Calculated properties

* boron nitride (BN) (F-43m), beryllium-hydrogen pair (Be_B–H_i), global-minimum configuration found for each charge state: HSE06 (remark: not checked against measurements) V_rel (q = 0) 5.1 Å^3, (dE_f/dε_∥)_min over orientations, (001) biaxial strain, tension positive, q = 0 -222 meV/%, biaxial strain coefficient of the defect formation energy ((001) plane, tensile positive), highest value over all orientations, charge state 0 -157 meV/%, minimum ∂E_form/∂ε over orientations, uniaxial tension along [110] with lateral relaxation, charge state 0 -139 meV/%, maximum ∂E_form/∂ε over orientations, uniaxial tension along [110] with lateral relaxation, charge state 0 -61 meV/%
* O at an interstitial site near the interface between (0001)-oriented 4H-SiC and its Al2O3 overlayer, 0.4 Å into the amorphous Al2O3 from interface 2, the C face, (000-1), of 4H-SiC against Al2O3, bonded to 1 C + 2 Si at charge +2, bonded to 1 Al + 1 C at charge -2: HISS (remark: one site in one model; one charge is only metastable; the same calculation in HSE06 missed its lab check) +1/0 CTL referenced to the 4H-SiC VBM -0.38 eV
* SiH3N(CH3)2* → SiH2N(CH3)2* + H* on the Si-terminated TaSi2(10-12) surface with 7.9 CH3O/nm² preadsorbed, surface cell area 1.53 nm²: harmonic transition-state theory on rev-vdW-DF2 (remark: this method missed its lab check on clean surfaces' barriers; the layer has a lower arrangement that the search missed; the surface itself rearranges; counts from the reactant's rearranged layer; the top may be too high, as its layer is in a higher form than the reactant's; the search may have missed a lower arrangement of the layer; may include a further rebuilding of the surface; may be too fast, as any rise to the separated fragments isn't counted) log10 of the reactive sticking coefficient at 300 °C, neglecting site blocking by the layer -13.6
* AlP:Te (F-43m, N_Te = 7.6×10²⁰ cm⁻³, 3.12% of P sites), periodic charge-neutral doping, pristine r2SCAN lattice constants, SOC not included: HSE06 on r2SCAN geometries (remark: this method missed its lab check) computed dopant-induced band-gap change ΔEg between host-derived band edges -0.045 eV
* monoclinic hafnium dioxide, nitrogen-lithium pair (N_O–Li_i), charge +1, spin 1/2, on the O site with 3 Hf at a mean 2.08 Å, about C1 symmetry, nucleus: Hf with 6 O at 2.07 to 2.23 Å, 1 N at 2.15 Å and 1 Li at 2.46 Å, 2.15 Å from the atom with the most spin: HSE06 (remark: this charge is never the stable one) net spin within the atom's Voronoi cell -0.005 electrons, Np↑ − Np↓ in the atom's PAW sphere -0.001 electrons, d contribution to the site's PAW-sphere spin magnetisation -0.008 electrons
* fluorinated wurtzite ZnO(10-10) slab, 11.9 F per nm², O atom (in C5H7O2; bonded to C, and to 2 Zn of the surface) of reacted acetylacetone (enol) (split into C5H7O2 (on Zn) and H (on O)), at a coverage of 0.75/nm²: r2SCAN on r2SCAN+rVV10 geometries (remark: the surface is metastable, as it has a lower form; other products may be lower) ground-state partial charge on O from Bader analysis -1.25 e, O Bader charge (core-hole state, incl. hole charge) -0.76 e, increase in the adsorbate's Bader electron population with the core hole (an overestimate of the charge transfer) 0.22
* aqueous-phase oxidation of Si(OH)F2-CH3 at its Si-C bond by H2O2 with F⁻ anion (cluster model of a low-k organosilicate), 3 additional explicit water molecules, 1 M preassociated etchant, stepwise oxidation: ωB97M-V/C-PCM//B3LYP-D4 (remark: this method missed its lab check; probably too high, as this functional overestimates saddles with a long O-O bond) Gibbs energy of the second transition state relative to the separated reactants, C–O forms, Si–C breaks, O–O breaks and H transfer, 25 °C 128.5 kJ/mol
* Cu3Al (Pmmn), self-supporting film (orientation (100), thickness 0.42 nm), [010] transport at 300 K, 2 atomic layers, axes labelled so that a is shorter than b: PBEsol on rescaled r2SCAN geometries (remark: not checked against measurements) ballistic Landauer conductance per width 6.44 G₀/nm, conductance per unit cross-section in the ballistic limit 1.19 ×10¹⁵ S/m², area-normalized ballistic conductance relative to bulk 1.24, σ/σ_bulk in the constant relaxation time approximation with τ = τ_bulk 1.17
* O vacancy plus F close to the interface between orthorhombic-phase HfO2(100) and amorphous SiO2, located 0.7 Å inside the orthorhombic HfO2 layer from interface 1: r2SCAN (remark: one site in one model; not checked against measurements) binding energy (positive if bound) relative to interstitial F 4.6 Å into the orthorhombic HfO2 (Fermi level at the CBM of orthorhombic HfO2) 1.15 eV
* the reaction SiH3N(CH3)2* → SiH2N(CH3)2* + H* on Si-terminated tetragonal MoSi2(112) precovered with 1.8 C6H6 per nm², 1.65 nm² cell: harmonic transition-state theory on optB88-vdW//rev-vdW-DF2 (remark: the same calculation in rev-vdW-DF2 missed its lab check on clean surfaces' barriers; the barrier may be too high, as the path starts above the reactants' lowest state; any barrier to entering the layer is left out; may be too fast, as any rise to the separated fragments isn't counted) log10 of the reactive sticking coefficient at 300 °C, neglecting site blocking by the layer -3.4
* gold (Au) (Fm-3m), self-supporting film (orientation (111), thickness 0.71 nm), slab of 3 atomic layers, ordered N adlayer (6.8 atoms/nm²) on the top surface, 300 K, transport along [1-21]: PBEsol on rescaled r2SCAN geometries (remark: not checked against measurements) ballistic Landauer conductance per width 5.70 G₀/nm, conductance per unit cross-section in the ballistic limit 0.625 ×10¹⁵ S/m², area-normalized ballistic conductance relative to bulk 0.707, σ/σ_bulk in the constant relaxation time approximation with τ = τ_bulk 0.400, ballistic conductance normalised by that of the bare film for the same transport direction 0.680
* SiH2Cl2* → SiH2Cl* + Cl* on Co-precovered, Si-terminated CoSi2(111) (5.4 Co/nm²), surface cell area 1.12 nm²: harmonic transition-state theory on RPBE//rev-vdW-DF2 (remark: an adsorbed state may be short-lived; it may split as it lands; the barrier may be far too high, as the path may not begin at the reactant's lowest pose; the program warned about an electronic state) log10 of the forward rate coefficient in s⁻¹ at 200 °C -6.7, log10 of the forward rate coefficient in s⁻¹ at 300 °C -3.3, log10 of the forward rate coefficient in s⁻¹ at 400 °C -0.9
* an O vacancy holding one H in amorphous Sn-Zn oxide (Sn:Zn = 2:1): HSE06 (relaxed in HSE06) (remark: a learned potential made the glass; not checked against measurements; the RPA puts such levels lower in energy; some of its traps are shallow in r2SCAN, and may ionise in a larger cell; at some sites another trap is over 1 eV lower) site-to-site variation (standard deviation) of the +1/-1 defect level 0.31 eV, site-to-site variation (standard deviation) of the +1/-1 level, after any energetically favorable hop at each charge 0.36 eV
* (V_O + F) complex near the SiO2/Si0.5Ge0.5(001) interface with Si0.5Ge0.5 coherently strained to Si, at a depth of 0.3 Å in the Si0.5Ge0.5 from interface 1: r2SCAN (remark: one site in one model; shallow levels aren't counted) stable charge state q at EF = EV (Si0.5Ge0.5) 1 e, stable defect charge state at EF = EC of Si0.5Ge0.5 -1 e
* Mo at the coincidence interface of Rh(111) with two sheets of graphene, one solute atom per 0.81 nm², matched at 13:16 surface cells, rotated by 13.9°, graphene strained by -1.6% and -1.6%: rev-vdW-DF2 (remark: the same calculation in r2SCAN missed its lab check; an idealized interface, with no sites tried inside the graphene) Rice-Wang work-of-separation change ΔW_sep per segregated atom ending up on the exposed graphene (positive if strengthening) 7.75 eV
* C2H4 adsorbed on bare TiN(111), ending in Ti, coverage 1.08 per nm², intact: r2SCAN+rVV10 (remark: the slab's magnetism is unchecked; the slab's magnetism is probably much exaggerated; at best metastable, as a reacted form is lower in r2SCAN+rVV10) shortest C(adsorbate)-Ti(surface) bond length 2.17 Å, shortest H(adsorbate)-Ti(surface) bond length 1.98 Å, largest change in d(C–C) from the free to the adsorbed molecule 0.210 Å, largest Δd(C-H) on adsorption 0.066 Å